DFT (PBEsol) predicts that ordered Ti0.5Hf0.5O2 (No. 65) (lattice fixed to that of SnHfO4) has a mean distance to the closest neighbouring atom of 2.042 angstrom and an average distance from the Ti site to its 6 nearest neighbors of 2.035 angstrom.
DFT-LDA predicts that ordered InP0.5Sb0.5 (No. 156) ((0001) in-plane biaxial strain of +1%, no out-of-plane cell relaxation) has a mean distance to the closest neighbouring atom of 2.615 angstrom, a distance from antimony to the closest atom in its first coordination shell of 2.745 angstrom and a maximum distance from Sb to its first-shell neighbors of 2.810 angstrom.
DFT (PBEsol) gives Al2Ni (No. 139) (+4.5% [001]/[100] shear strain) a mean distance to the closest neighbouring atom of 2.508 angstrom, a distance from aluminum to the closest atom in its first coordination shell of 2.508 angstrom and a maximum distance from Al to its first-shell neighbors of 2.728 angstrom.
DFT (PBEsol) predicts that AgAlCu2 (No. 160) (lattice fixed to that of CoCu2Al) has a mean distance to the closest neighbouring atom of 2.450 angstrom and an average distance from the Ag site to its 12 nearest neighbors of 2.607 angstrom.
DFT (PBEsol) gives CoGe4Ni3 (No. 6) ((001) in-plane biaxial strain of -3.6%, no out-of-plane cell relaxation) a mean distance to the closest neighbouring atom of 2.271 angstrom, a distance from germanium to the closest atom in its first coordination shell of 2.259 angstrom and a maximum distance from Ge to its first-shell neighbors of 2.709 angstrom.
DFT (r2SCAN) predicts that SiC (Pmma) (on the lattice of GeC) has a mean distance to the closest neighbouring atom of 1.926 angstrom and a mean first-shell distance ⟨R⟩ for the Si site of 1.956 angstrom.
DFT (PBEsol) gives ordered HgSe0.5Te0.5 (No. 12) (lattice fixed to that of Pb2SeTe) a mean distance to the closest neighbouring atom of 2.762 angstrom and an average distance from the Hg site to its 6 nearest neighbors of 3.153 angstrom.
DFT (PBEsol) gives a sheet of Sc2As2SeS3Te2 a mean distance to the closest neighbouring atom of 2.502 angstrom, a vertical distance between the top and bottom atoms of 6.637 angstrom, a unit-cell parameter a of 7.685 angstrom and a b lattice parameter of 13.30 angstrom.